Relaxed structures from a DFT study of C on Si's site near the interface of SiO2 on 4H-SiC(11-20)

They can include metastable forms and reference structures, such as a clean host or a free molecule. Learned potentials proposed many of the starting structures, and made any amorphous part.

A periodic cell (C81H4O57Si105, charge +2), relaxed in r2SCAN:
247
Lattice="10.6618 0 0 0 10.0772 0 0.455 0.5969 26.1351" pbc="T T T"
C 2.835 2.084 0.54
C 8.116 2.12 0.502
Si 2.813 0.162 0.577
C 4.55 7.084 0.649
C 6.419 9.525 0.61
Si 8.128 0.222 0.702
Si 1.021 2.626 0.68
Si 6.34 2.729 0.744
C 0.933 4.528 0.743
Si 4.575 5.198 0.704
C 10.04 7.22 0.734
Si 6.343 7.625 0.651
C 1.081 9.519 0.722
C 6.339 4.6 0.797
Si 9.919 5.348 0.761
Si 1.162 7.662 0.882
Si 9.025 2.73 2.11
Si 0.125 0.173 2.209
Si 5.451 0.158 2.151
C 5.466 2.044 2.241
C 0.128 2.055 2.207
Si 3.698 2.671 2.15
C 3.685 4.556 2.227
C 7.268 7.11 2.216
Si 3.72 7.718 2.232
Si 9.042 7.771 2.226
C 3.671 9.621 2.171
C 9.016 9.66 2.222
C 9.029 4.62 2.254
Si 1.907 5.16 2.257
Si 7.247 5.225 2.287
C 1.982 7.036 2.363
Si 2.807 0.172 3.731
C 2.798 2.062 3.719
C 8.139 2.09 3.707
C 1.031 9.611 3.747
C 6.357 9.618 3.716
Si 8.129 0.199 3.751
Si 1.017 2.681 3.755
Si 6.353 2.686 3.764
C 1.017 4.561 3.799
C 6.349 4.574 3.803
Si 4.575 5.203 3.765
Si 9.91 5.214 3.789
C 4.609 7.102 3.765
C 9.916 7.115 3.776
Si 1.038 7.72 3.816
Si 6.378 7.733 3.757
Si 0.137 0.172 5.297
Si 5.467 0.169 5.279
C 0.133 2.061 5.303
C 5.467 2.061 5.306
Si 3.688 2.687 5.273
Si 9.021 2.697 5.276
C 3.689 4.575 5.31
C 9.02 4.581 5.324
Si 1.914 5.205 5.321
Si 7.243 5.212 5.322
C 1.924 7.1 5.342
C 7.254 7.106 5.306
Si 3.702 7.726 5.3
Si 9.026 7.735 5.312
C 3.692 9.615 5.282
C 9.018 9.626 5.292
Si 2.804 0.17 6.829
Si 8.132 0.175 6.838
C 2.8 2.063 6.824
C 8.132 2.067 6.834
Si 1.023 2.69 6.843
Si 6.355 2.691 6.842
Si 4.581 5.21 6.844
C 4.588 7.103 6.839
Si 6.363 7.729 6.841
C 1.026 9.618 6.842
C 6.357 9.617 6.827
C 1.026 4.576 6.864
C 6.357 4.577 6.863
Si 9.914 5.213 6.852
C 9.917 7.108 6.851
Si 1.033 7.729 6.864
C 5.464 2.063 8.391
C 10.794 2.067 8.397
Si 3.686 2.69 8.363
Si 9.021 2.695 8.378
C 3.695 4.576 8.39
C 9.026 4.58 8.395
Si 1.92 5.212 8.396
Si 7.252 5.214 8.39
C 1.924 7.106 8.398
C 7.255 7.106 8.383
Si 3.7 7.727 8.374
Si 9.03 7.731 8.389
C 3.691 9.615 8.374
C 9.021 9.62 8.38
Si 5.466 10.246 8.375
Si 10.796 10.252 8.386
C 2.793 2.061 9.901
C 8.127 2.067 9.934
Si 1.018 2.697 9.938
Si 6.355 2.695 9.925
C 1.034 4.58 9.944
C 6.366 4.579 9.941
Si 4.59 5.21 9.923
Si 9.922 5.215 9.925
C 4.597 7.101 9.905
C 9.927 7.108 9.927
Si 1.038 7.732 9.932
Si 6.373 7.728 9.919
C 1.02 9.625 9.931
C 6.355 9.618 9.919
Si 2.797 10.244 9.915
Si 8.13 10.249 9.922
Si 3.674 2.689 11.424
Si 3.71 7.716 11.434
C 5.452 2.066 11.483
C 10.779 2.083 11.515
Si 9.009 2.7 11.472
C 3.703 4.568 11.469
C 9.041 4.582 11.47
Si 1.933 5.217 11.478
Si 7.267 5.213 11.47
C 1.935 7.109 11.466
C 7.287 7.106 11.456
Si 9.059 7.737 11.47
C 3.686 9.607 11.46
C 9.014 9.627 11.462
Si 5.452 10.248 11.457
Si 10.789 10.262 11.478
C 2.746 2.039 12.917
C 4.657 7.045 12.914
C 8.092 2.049 13.041
Si 6.343 2.7 13.011
C 6.384 4.572 13.04
Si 4.607 5.166 13.013
Si 9.953 5.236 12.992
C 9.956 7.12 13.021
Si 1.079 7.75 13.018
Si 6.399 7.735 12.975
C 1.005 9.627 13.017
C 6.318 9.628 12.993
Si 2.771 10.238 12.99
Si 8.1 10.229 13.004
Si 1.019 2.737 13.058
C 1.089 4.628 13.057
Si 3.551 2.618 14.437
Si 3.875 7.677 14.42
Si 8.992 2.739 14.506
C 9.044 4.619 14.511
Si 7.296 5.305 14.531
C 2.09 7.225 14.535
C 7.263 7.167 14.542
C 3.716 9.543 14.504
C 8.998 9.568 14.486
Si 10.716 10.223 14.531
C 5.36 2.029 14.604
C 10.749 2.046 14.602
C 3.736 4.502 14.607
Si 2.001 5.339 14.606
Si 9.029 7.711 14.555
Si 5.485 10.207 14.584
H 8.514 9.952 15.393
H 2.9 2.078 15.647
O 5.543 2.685 15.841
O 0.976 5.082 15.833
O 4.758 7.27 15.76
O 3.069 9.495 15.806
O 6.433 4.998 15.892
Si 10.03 5.335 15.947
O 9.713 6.943 15.877
O 0.577 9.475 15.883
O 6.208 9.478 15.852
O 8.54 2.333 16.05
O 0.411 2.455 15.979
Si 4.984 4.288 16.022
Si 6.292 7.833 16.028
Si 1.788 8.406 15.988
Si 9.797 2.823 17.004
O 9.647 4.444 17.248
O 1.666 7.561 17.337
O 4.332 4.496 17.459
O 6.87 7.558 17.51
O 9.97 2.135 18.416
Si 4.545 4.1 19.018
Si 1.673 7.68 18.958
Si 7.03 8.248 18.996
O 8.472 9.008 19.057
O 3.245 7.958 19.244
O 5.687 9.164 19.186
O 4.047 2.592 19.253
O 6.119 4.199 19.341
O 0.521 8.763 19.316
O 1.371 6.317 19.793
Si 4.246 9.016 19.932
O 3.344 10.341 19.869
Si 9.58 2.152 19.995
O 3.663 5.056 19.951
Si 9.788 9.202 20.019
O 8.032 2.561 20.134
O 7.052 7.192 20.208
Si 3.218 1.77 20.361
O 1.676 2.3 20.389
O 9.851 0.66 20.492
Si 6.991 3.685 20.613
Si 2.381 5.536 20.806
O 10.399 3.226 20.918
O 7.758 4.941 21.252
C 1.032 3.057 21.351
O 9.655 8.369 21.387
O 1.611 4.305 21.54
O 4.518 8.559 21.453
Si 7.105 6.367 21.6
O 5.982 3.149 21.732
O 3.739 1.889 21.866
O 2.953 6.481 22.002
O 5.591 6.255 22.176
Si 4.332 7.255 22.387
O 1.064 2.388 22.594
Si 5.074 2.234 22.674
O 8.023 7.005 22.773
Si 8.946 8.328 22.826
O 5.872 0.89 23.019
O 7.99 9.579 23.147
Si 7.185 0.657 23.923
O 8.073 2.019 23.927
O 4.353 7.794 23.91
O 4.648 2.987 24.029
Si 0.894 3.18 24.023
O 10.05 3.773 23.979
O 10.11 8.248 23.964
O 2.271 4.041 24.271
O 7.598 4.556 24.415
Si 8.666 3.307 24.703
Si 3.668 3.692 25.077
Si 3.947 8.323 25.36
Si 10.289 8.958 25.392
O 6.477 10.477 25.395
O 0.808 2.462 25.505
O 4.31 5.124 25.527
Si 7.771 5.795 25.476
O 7.459 7.423 25.465
O 0.962 9.947 25.522
O 3.865 9.966 25.451
O 9.159 10.112 25.526
H 6.025 2.872 25.726
O 9.381 5.643 25.659
O 2.456 7.733 25.707
H 1.907 5.536 26.009

A periodic cell (C81H4O57Si105, charge -1, net moment 1 μB), relaxed in r2SCAN:
247
Lattice="10.6618 0 0 0 10.0772 0 0.455 0.5969 26.1351" pbc="T T T"
C 8.123 2.113 0.506
Si 2.811 0.145 0.597
C 2.84 2.074 0.551
C 6.422 9.522 0.618
Si 8.127 0.208 0.711
Si 1.029 2.622 0.706
C 0.941 4.522 0.749
Si 4.583 5.19 0.726
C 4.553 7.074 0.655
C 10.044 7.216 0.736
Si 6.343 7.627 0.667
C 1.086 9.509 0.729
Si 6.346 2.72 0.764
C 6.348 4.593 0.81
Si 9.928 5.345 0.778
Si 1.168 7.665 0.889
Si 9.035 2.726 2.125
Si 5.451 0.14 2.157
Si 0.136 0.168 2.206
C 5.473 2.033 2.249
C 0.135 2.05 2.216
Si 3.705 2.664 2.171
C 3.69 4.548 2.233
C 7.269 7.105 2.219
Si 3.722 7.715 2.248
Si 9.043 7.768 2.234
C 3.676 9.614 2.176
C 9.021 9.656 2.221
C 9.036 4.616 2.259
Si 1.914 5.155 2.274
Si 7.258 5.222 2.306
C 1.98 7.029 2.366
Si 2.804 0.164 3.732
C 2.804 2.056 3.727
C 8.146 2.086 3.71
C 1.031 9.608 3.748
C 6.359 9.616 3.721
Si 8.131 0.193 3.759
Si 1.022 2.675 3.769
Si 6.361 2.68 3.778
C 1.021 4.556 3.805
C 6.356 4.571 3.807
Si 4.582 5.198 3.78
Si 9.915 5.211 3.802
C 4.608 7.097 3.772
C 9.912 7.112 3.779
Si 1.033 7.719 3.824
Si 6.376 7.734 3.76
Si 0.138 0.16 5.3
Si 5.473 0.169 5.285
C 0.138 2.055 5.308
C 5.474 2.061 5.311
Si 3.694 2.681 5.285
Si 9.025 2.692 5.289
C 3.694 4.571 5.313
C 9.024 4.579 5.328
Si 1.918 5.202 5.332
Si 7.246 5.209 5.334
C 1.92 7.096 5.344
C 7.249 7.106 5.309
Si 3.697 7.725 5.306
Si 9.024 7.736 5.317
C 3.692 9.613 5.285
C 9.018 9.624 5.296
Si 2.805 0.167 6.836
Si 8.131 0.171 6.837
C 2.804 2.062 6.83
C 8.135 2.066 6.838
C 4.581 7.102 6.841
Si 6.358 7.731 6.847
C 1.024 9.616 6.847
C 6.355 9.617 6.831
Si 1.025 2.686 6.854
Si 6.357 2.686 6.854
C 1.03 4.574 6.866
C 6.358 4.576 6.868
Si 4.582 5.207 6.853
Si 9.915 5.209 6.862
C 9.909 7.106 6.856
Si 1.025 7.73 6.863
C 5.467 2.062 8.396
C 10.796 2.067 8.402
Si 3.688 2.685 8.376
Si 9.021 2.691 8.388
C 3.694 4.575 8.394
C 9.028 4.579 8.397
Si 1.918 5.208 8.402
Si 7.25 5.211 8.402
C 1.915 7.104 8.4
C 7.247 7.105 8.386
Si 3.694 7.729 8.378
Si 9.021 7.732 8.391
C 3.688 9.615 8.379
C 9.018 9.621 8.386
Si 5.464 10.242 8.377
Si 10.797 10.252 8.392
C 2.795 2.059 9.91
C 8.128 2.069 9.937
Si 1.019 2.691 9.95
Si 6.351 2.69 9.941
C 1.032 4.578 9.948
C 6.366 4.579 9.944
Si 4.588 5.205 9.931
Si 9.917 5.213 9.93
C 4.587 7.099 9.907
C 9.918 7.107 9.929
Si 1.031 7.733 9.934
Si 6.362 7.732 9.918
C 1.016 9.623 9.936
C 6.348 9.621 9.926
Si 2.795 10.241 9.918
Si 8.129 10.25 9.926
Si 3.676 2.683 11.44
Si 3.701 7.717 11.433
C 5.454 2.071 11.49
C 10.778 2.082 11.518
Si 9.008 2.694 11.482
C 3.699 4.566 11.473
C 9.037 4.582 11.473
Si 1.93 5.213 11.484
Si 7.259 5.212 11.476
C 1.924 7.106 11.467
C 7.276 7.108 11.455
Si 9.046 7.741 11.469
C 3.68 9.607 11.467
C 9.008 9.627 11.468
Si 5.447 10.256 11.466
Si 10.783 10.26 11.477
C 2.739 2.039 12.923
C 4.649 7.042 12.91
C 8.095 2.054 13.035
Si 6.338 2.694 13.048
C 6.381 4.578 13.043
Si 4.599 5.165 13.016
Si 9.945 5.231 12.989
C 9.945 7.116 13.022
Si 1.067 7.749 13.015
Si 6.386 7.746 12.968
C 0.998 9.624 13.022
C 6.31 9.633 13.001
Si 2.766 10.237 12.999
Si 8.088 10.231 13.003
Si 1.021 2.728 13.066
C 1.081 4.624 13.062
Si 3.569 2.599 14.445
Si 3.852 7.689 14.402
Si 8.986 2.732 14.497
C 9.031 4.617 14.514
Si 7.278 5.31 14.53
C 2.073 7.211 14.533
C 7.253 7.174 14.537
Si 9.015 7.715 14.545
C 3.714 9.53 14.494
C 8.992 9.569 14.489
Si 10.705 10.222 14.529
C 5.357 2.045 14.563
C 10.738 2.045 14.605
C 3.727 4.502 14.61
Si 1.995 5.331 14.602
Si 5.441 10.233 14.576
H 8.501 9.948 15.393
H 2.89 2.083 15.648
O 4.743 7.275 15.749
O 0.964 5.077 15.835
O 3.059 9.47 15.832
O 6.184 9.495 15.848
O 5.504 2.696 15.878
O 6.42 5.029 15.901
Si 10.02 5.335 15.932
O 9.695 6.943 15.879
O 0.563 9.465 15.887
O 0.405 2.448 16.002
Si 4.986 4.274 16.009
Si 6.269 7.851 15.997
Si 1.781 8.397 15.966
O 8.527 2.339 16.055
Si 9.787 2.832 16.991
O 9.64 4.452 17.251
O 1.647 7.557 17.334
O 4.337 4.53 17.462
O 6.847 7.584 17.5
O 9.941 2.157 18.424
Si 1.665 7.682 18.939
Si 4.545 4.111 19
Si 7.015 8.26 18.975
O 8.46 9.02 19.065
O 3.234 7.967 19.247
O 5.679 9.182 19.201
O 4.053 2.6 19.256
O 0.514 8.764 19.32
O 6.116 4.202 19.351
O 1.371 6.323 19.791
Si 4.234 9.026 19.933
O 3.332 10.352 19.873
Si 9.572 2.162 19.997
O 3.662 5.051 19.959
Si 9.781 9.207 20.019
O 8.023 2.562 20.173
O 7.039 7.199 20.189
Si 3.224 1.784 20.363
O 1.682 2.316 20.397
O 9.851 0.667 20.49
Si 6.982 3.697 20.627
Si 2.381 5.543 20.804
O 10.396 3.227 20.928
O 7.754 4.96 21.247
C 1.031 3.065 21.365
O 9.658 8.377 21.388
O 1.601 4.321 21.543
O 4.5 8.571 21.456
Si 7.096 6.387 21.587
O 5.969 3.181 21.749
O 3.752 1.887 21.866
O 2.947 6.491 21.999
O 5.582 6.27 22.159
Si 4.324 7.267 22.396
O 1.072 2.399 22.6
Si 5.08 2.24 22.689
O 8.009 7.029 22.754
Si 8.946 8.342 22.832
O 5.897 0.904 23.007
O 7.998 9.602 23.124
Si 7.203 0.67 23.937
O 8.085 2.035 23.919
O 4.35 7.795 23.914
O 4.643 2.978 24.039
Si 0.903 3.183 24.046
O 10.059 3.771 23.985
O 10.102 8.247 23.966
O 2.287 4.036 24.271
O 7.613 4.564 24.42
Si 8.675 3.31 24.731
Si 3.674 3.682 25.108
Si 3.95 8.316 25.382
Si 10.294 8.962 25.402
O 6.482 10.478 25.385
O 0.819 2.463 25.515
O 4.324 5.116 25.534
Si 7.776 5.79 25.504
O 7.458 7.415 25.47
O 0.964 9.933 25.499
O 3.87 9.958 25.454
O 9.145 10.105 25.515
H 6.034 2.884 25.735
O 9.39 5.635 25.669
O 2.46 7.72 25.709
H 1.919 5.533 26.02

A periodic cell (C81H4O57Si105), relaxed in r2SCAN:
247
Lattice="10.6618 0 0 0 10.0772 0 0.455 0.5969 26.1351" pbc="T T T"
C 2.842 2.075 0.544
C 8.125 2.114 0.504
Si 2.815 0.147 0.588
C 6.429 9.52 0.62
Si 8.13 0.211 0.706
Si 1.029 2.621 0.693
C 0.943 4.522 0.746
Si 4.586 5.192 0.717
C 4.56 7.077 0.651
C 10.05 7.216 0.733
Si 6.351 7.624 0.659
C 1.091 9.51 0.731
Si 6.349 2.723 0.754
C 6.35 4.595 0.803
Si 9.931 5.346 0.769
Si 1.173 7.666 0.882
Si 9.035 2.727 2.118
Si 5.456 0.149 2.156
Si 0.135 0.168 2.203
C 5.474 2.037 2.244
C 0.136 2.052 2.211
Si 3.707 2.665 2.16
C 3.694 4.549 2.229
C 7.275 7.105 2.217
Si 3.724 7.712 2.239
Si 9.051 7.768 2.226
C 3.68 9.616 2.176
C 9.023 9.655 2.22
C 9.038 4.618 2.256
Si 1.918 5.155 2.266
Si 7.259 5.222 2.298
C 1.987 7.029 2.361
Si 2.808 0.166 3.731
Si 8.136 0.194 3.749
C 2.804 2.058 3.72
C 8.146 2.087 3.706
C 1.034 9.608 3.748
C 6.364 9.615 3.719
Si 1.022 2.677 3.762
Si 6.361 2.681 3.771
C 1.024 4.558 3.8
C 6.357 4.571 3.804
Si 4.584 5.197 3.773
Si 9.918 5.211 3.795
C 4.616 7.098 3.766
C 9.921 7.113 3.777
Si 1.042 7.717 3.814
Si 6.384 7.731 3.759
Si 0.141 0.167 5.296
Si 5.471 0.166 5.278
C 0.138 2.058 5.303
C 5.472 2.06 5.306
Si 3.692 2.682 5.279
Si 9.026 2.692 5.281
C 3.694 4.572 5.309
C 9.026 4.58 5.323
Si 1.919 5.2 5.326
Si 7.249 5.207 5.329
C 1.926 7.097 5.34
C 7.258 7.104 5.306
Si 3.704 7.723 5.301
Si 9.029 7.733 5.311
C 3.694 9.613 5.281
C 9.02 9.624 5.293
Si 2.805 0.167 6.828
Si 8.134 0.173 6.836
C 2.803 2.062 6.824
C 8.135 2.067 6.832
Si 1.024 2.686 6.849
Si 6.356 2.687 6.849
Si 4.584 5.205 6.849
C 4.589 7.101 6.838
Si 6.364 7.728 6.841
C 1.026 9.616 6.842
C 6.357 9.616 6.827
C 1.029 4.574 6.863
C 6.36 4.576 6.863
Si 9.915 5.209 6.858
C 9.918 7.106 6.851
Si 1.034 7.727 6.863
C 5.467 2.064 8.39
C 10.796 2.066 8.397
Si 3.687 2.686 8.37
Si 9.02 2.691 8.385
C 3.695 4.575 8.389
C 9.026 4.579 8.393
Si 1.919 5.207 8.4
Si 7.25 5.209 8.397
C 1.922 7.104 8.397
C 7.253 7.105 8.382
Si 3.699 7.725 8.374
Si 9.029 7.73 8.388
C 3.689 9.614 8.372
C 9.019 9.62 8.379
Si 5.466 10.246 8.374
Si 10.796 10.25 8.386
C 2.794 2.06 9.902
C 8.127 2.068 9.932
Si 1.018 2.691 9.947
Si 6.35 2.689 9.938
C 1.033 4.578 9.943
C 6.365 4.579 9.94
Si 4.587 5.205 9.929
Si 9.919 5.21 9.928
C 4.593 7.099 9.902
C 9.923 7.106 9.926
Si 1.034 7.731 9.932
Si 6.369 7.729 9.919
C 1.016 9.623 9.931
C 6.35 9.619 9.918
Si 2.796 10.244 9.915
Si 8.128 10.249 9.92
Si 3.675 2.682 11.437
Si 3.706 7.715 11.433
C 5.454 2.07 11.483
C 10.778 2.083 11.511
Si 9.008 2.694 11.478
C 3.699 4.565 11.468
C 9.037 4.582 11.467
Si 1.93 5.212 11.481
Si 7.259 5.211 11.476
C 1.929 7.106 11.463
C 7.28 7.108 11.453
Si 9.051 7.738 11.467
C 3.681 9.606 11.457
C 9.008 9.626 11.461
Si 5.447 10.254 11.457
Si 10.784 10.261 11.477
C 2.74 2.038 12.916
C 4.651 7.04 12.907
C 8.096 2.055 13.028
Si 6.339 2.694 13.044
C 6.382 4.578 13.037
Si 4.6 5.162 13.016
Si 9.946 5.231 12.988
C 9.949 7.116 13.017
Si 1.071 7.746 13.016
Si 6.385 7.744 12.968
C 0.998 9.623 13.015
C 6.307 9.634 12.992
Si 2.764 10.236 12.992
Si 8.087 10.234 12.998
Si 1.022 2.727 13.062
C 1.08 4.624 13.056
Si 3.57 2.597 14.442
Si 3.854 7.687 14.402
Si 8.987 2.731 14.496
C 9.032 4.616 14.508
Si 7.279 5.31 14.528
C 2.075 7.209 14.53
C 7.255 7.174 14.533
Si 9.017 7.713 14.544
C 3.715 9.527 14.484
C 8.991 9.567 14.479
Si 10.704 10.222 14.526
C 5.358 2.046 14.559
C 10.74 2.045 14.598
C 3.726 4.5 14.605
Si 1.995 5.33 14.603
Si 5.441 10.232 14.575
H 8.498 9.947 15.382
H 2.888 2.075 15.64
O 4.746 7.277 15.746
O 0.963 5.074 15.831
O 3.054 9.477 15.813
O 6.189 9.495 15.839
O 5.504 2.695 15.868
O 6.419 5.029 15.895
Si 10.019 5.332 15.933
O 9.697 6.941 15.874
O 0.56 9.461 15.878
O 8.529 2.334 16.048
O 0.406 2.45 15.991
Si 4.986 4.273 16.011
Si 6.272 7.851 16
Si 1.781 8.397 15.966
Si 9.789 2.826 16.989
O 9.637 4.447 17.246
O 1.653 7.559 17.332
O 4.337 4.529 17.459
O 6.853 7.585 17.497
O 9.954 2.149 18.416
Si 1.669 7.683 18.941
Si 4.547 4.111 19
Si 7.021 8.261 18.976
O 8.465 9.021 19.058
O 4.059 2.598 19.249
O 3.239 7.968 19.244
O 5.683 9.181 19.196
O 6.118 4.207 19.348
O 0.518 8.765 19.318
O 1.373 6.324 19.79
Si 4.238 9.027 19.93
O 3.335 10.352 19.872
Si 9.579 2.161 19.99
O 3.662 5.048 19.958
Si 9.785 9.21 20.015
O 8.03 2.566 20.152
O 7.047 7.2 20.189
Si 3.227 1.785 20.357
O 1.687 2.322 20.389
O 9.854 0.668 20.488
Si 6.989 3.696 20.618
Si 2.383 5.544 20.803
O 10.4 3.228 20.921
O 7.759 4.956 21.246
C 1.034 3.068 21.356
O 9.655 8.38 21.386
O 1.602 4.322 21.544
O 4.506 8.571 21.453
Si 7.103 6.383 21.584
O 5.985 3.167 21.744
O 3.753 1.894 21.861
O 2.952 6.49 21.998
O 5.588 6.268 22.158
Si 4.33 7.266 22.387
O 1.073 2.396 22.594
Si 5.082 2.24 22.681
O 8.016 7.022 22.757
Si 8.947 8.339 22.828
O 5.886 0.898 23.017
O 7.993 9.592 23.137
Si 7.194 0.663 23.936
O 8.08 2.026 23.925
O 4.359 7.796 23.91
O 4.649 2.985 24.033
Si 0.903 3.18 24.034
O 10.059 3.768 23.982
O 10.108 8.249 23.962
O 2.283 4.037 24.271
O 7.612 4.559 24.418
Si 8.675 3.306 24.72
Si 3.675 3.686 25.094
Si 3.957 8.318 25.371
Si 10.3 8.963 25.395
O 6.479 10.474 25.394
O 0.818 2.461 25.509
O 4.322 5.117 25.532
Si 7.781 5.79 25.492
O 7.466 7.417 25.467
O 0.969 9.937 25.506
O 3.875 9.96 25.454
O 9.153 10.105 25.519
H 6.035 2.878 25.732
O 9.393 5.636 25.664
O 2.467 7.722 25.706
H 1.92 5.532 26.015

A periodic cell (C81H4O57Si105), relaxed in r2SCAN:
247
Lattice="10.6618 0 0 0 10.0772 0 0.455 0.5969 26.1351" pbc="T T T"
C 2.844 2.113 0.52
C 8.165 2.138 0.462
Si 2.828 0.194 0.578
Si 1.022 2.705 0.567
C 6.454 9.542 0.612
Si 8.153 0.239 0.686
Si 6.389 2.744 0.729
C 0.986 4.595 0.732
Si 4.633 5.212 0.716
C 4.591 7.101 0.661
C 10.073 7.253 0.718
Si 6.383 7.644 0.658
C 1.108 9.547 0.718
C 6.395 4.615 0.805
Si 9.964 5.382 0.754
Si 1.199 7.703 0.873
Si 5.472 0.176 2.143
C 0.161 2.093 2.135
Si 3.716 2.691 2.139
Si 9.06 2.752 2.084
Si 0.155 0.209 2.183
C 5.493 2.064 2.221
C 3.717 4.576 2.22
C 9.067 4.646 2.241
C 7.299 7.129 2.22
Si 3.745 7.743 2.24
Si 9.072 7.798 2.219
C 3.695 9.647 2.169
C 9.044 9.684 2.205
Si 1.944 5.193 2.255
Si 7.29 5.244 2.297
C 2.008 7.067 2.356
Si 2.821 0.191 3.724
Si 8.15 0.217 3.735
C 2.818 2.082 3.705
C 8.162 2.111 3.686
Si 1.036 2.701 3.718
C 1.045 9.639 3.739
C 6.376 9.637 3.712
Si 6.373 2.701 3.755
C 1.043 4.584 3.785
C 6.374 4.592 3.8
Si 4.6 5.218 3.769
Si 9.936 5.233 3.786
C 4.63 7.121 3.77
C 9.935 7.137 3.772
Si 1.055 7.746 3.808
Si 6.399 7.753 3.758
Si 0.148 0.188 5.286
Si 5.479 0.183 5.273
C 0.148 2.079 5.276
C 5.481 2.077 5.297
Si 3.699 2.699 5.27
Si 9.034 2.71 5.266
C 3.703 4.59 5.307
C 9.036 4.598 5.316
Si 1.926 5.217 5.32
Si 7.257 5.223 5.329
C 1.932 7.116 5.339
C 7.265 7.121 5.309
Si 3.711 7.74 5.302
Si 9.037 7.75 5.308
C 3.701 9.63 5.279
C 9.027 9.643 5.287
Si 2.807 0.179 6.827
Si 8.137 0.184 6.831
C 2.806 2.074 6.819
C 8.139 2.08 6.824
Si 1.027 2.697 6.835
Si 6.358 2.697 6.846
C 4.588 7.112 6.844
Si 6.365 7.739 6.844
C 1.026 9.63 6.84
C 6.358 9.628 6.829
C 1.03 4.586 6.86
C 6.361 4.587 6.865
Si 4.585 5.216 6.852
Si 9.916 5.22 6.856
C 9.917 7.118 6.854
Si 1.034 7.739 6.863
C 5.464 2.071 8.393
C 10.793 2.073 8.39
Si 3.683 2.691 8.372
Si 9.016 2.696 8.382
C 3.69 4.58 8.395
C 9.021 4.585 8.395
Si 1.913 5.212 8.403
Si 7.244 5.214 8.403
C 1.915 7.11 8.404
C 7.246 7.111 8.39
Si 3.693 7.731 8.38
Si 9.023 7.736 8.392
C 3.684 9.62 8.379
C 9.014 9.626 8.382
Si 5.463 10.252 8.378
Si 10.793 10.255 8.386
C 2.787 2.06 9.908
C 8.119 2.068 9.933
Si 1.009 2.69 9.947
Si 6.34 2.688 9.948
C 1.021 4.578 9.949
Si 4.574 5.204 9.941
Si 9.906 5.21 9.935
C 4.58 7.099 9.913
C 9.91 7.106 9.935
Si 1.022 7.731 9.941
Si 6.356 7.729 9.927
C 1.006 9.624 9.94
C 6.339 9.62 9.93
Si 2.787 10.243 9.924
Si 8.118 10.248 9.925
C 6.352 4.578 9.95
Si 3.66 2.676 11.449
Si 3.687 7.708 11.444
C 5.44 2.064 11.503
C 10.764 2.076 11.517
Si 8.992 2.688 11.483
C 3.681 4.559 11.486
C 9.017 4.576 11.477
Si 1.911 5.205 11.494
Si 7.238 5.204 11.491
C 1.909 7.1 11.479
C 7.26 7.102 11.466
Si 9.033 7.731 11.478
C 3.665 9.6 11.474
C 8.992 9.62 11.472
Si 5.433 10.248 11.474
Si 10.77 10.254 11.488
C 2.726 2.028 12.931
C 4.623 7.028 12.923
C 8.075 2.042 13.036
Si 4.572 5.149 13.043
Si 9.918 5.219 13.002
C 9.924 7.104 13.033
Si 1.047 7.733 13.036
Si 6.359 7.729 12.981
C 0.978 9.61 13.034
C 6.286 9.624 13.019
Si 2.746 10.224 13.014
Si 8.069 10.221 13.011
Si 1.005 2.713 13.071
Si 6.315 2.682 13.076
C 1.054 4.611 13.07
C 6.354 4.564 13.057
Si 3.817 7.669 14.415
Si 3.543 2.581 14.467
Si 8.966 2.712 14.498
C 8.998 4.596 14.527
C 7.225 7.142 14.542
C 3.688 9.509 14.519
C 8.969 9.548 14.497
C 5.333 2.032 14.614
C 10.719 2.021 14.61
C 3.688 4.484 14.644
Si 1.962 5.311 14.621
Si 7.232 5.279 14.559
C 2.041 7.189 14.559
Si 8.986 7.693 14.558
Si 5.42 10.21 14.616
Si 10.688 10.193 14.552
H 8.471 9.926 15.398
H 2.842 2.043 15.648
O 4.703 7.236 15.754
O 5.418 2.673 15.946
O 6.354 4.992 15.924
O 0.928 5.056 15.85
Si 9.986 5.317 15.946
O 9.665 6.923 15.892
O 0.539 9.424 15.909
O 3.031 9.441 15.854
O 6.162 9.442 15.873
O 0.381 2.435 16.004
Si 6.234 7.792 15.998
Si 1.76 8.355 16.023
O 8.498 2.314 16.052
Si 4.906 4.26 16.098
Si 9.758 2.815 16.979
O 9.605 4.427 17.264
O 1.649 7.515 17.403
O 6.807 7.424 17.472
O 4.218 4.529 17.552
O 9.919 2.123 18.411
Si 7.026 8.081 18.943
Si 1.685 7.598 19.03
O 8.524 8.724 18.952
Si 4.299 4.115 19.127
O 5.73 9.061 19.15
O 3.846 2.562 19.259
O 3.278 7.824 19.299
O 0.574 8.758 19.36
O 5.878 4.244 19.474
O 3.418 10.23 19.832
Si 9.361 1.997 19.904
Si 4.309 8.895 19.921
O 7.888 2.58 20.034
O 1.299 6.338 19.989
Si 9.761 9.029 19.969
O 3.347 4.848 20.206
O 7.02 7.088 20.208
O 9.562 0.498 20.37
Si 3.228 1.618 20.384
O 1.568 1.915 20.468
Si 6.861 3.683 20.63
O 10.302 2.765 21.064
Si 2.175 5.544 21.157
O 7.719 4.876 21.27
C 0.799 2.324 21.424
O 9.679 8.273 21.38
O 4.627 8.536 21.454
Si 7.099 6.319 21.631
O 5.936 3.083 21.769
O 3.738 1.77 21.882
O 1.279 4.596 22.098
O 2.964 6.607 22.112
O 5.592 6.215 22.222
Si 4.385 7.28 22.447
O 1.126 2.208 22.643
Si 5.077 2.129 22.715
O 8.03 6.984 22.771
Si 8.977 8.294 22.832
O 5.939 0.819 22.999
O 8.054 9.577 23.109
Si 0.995 3.624 23.684
O 10.025 3.876 23.733
Si 7.263 0.65 23.927
O 8.124 2.034 23.878
O 4.469 7.865 23.942
O 10.148 8.252 23.958
O 4.684 2.861 24.072
O 2.489 4.159 24.162
O 7.634 4.572 24.411
Si 8.756 3.34 24.629
Si 3.751 3.692 25.085
O 0.837 2.824 25.277
Si 4.003 8.366 25.389
Si 10.323 9 25.382
O 6.52 10.485 25.377
O 4.436 5.11 25.517
Si 7.819 5.797 25.488
O 7.506 7.43 25.471
O 0.959 10.022 25.501
O 3.913 10.006 25.458
O 9.146 10.113 25.49
O 9.439 5.639 25.641
H 6.066 2.902 25.715
O 2.5 7.782 25.688
H 1.963 5.612 26.002
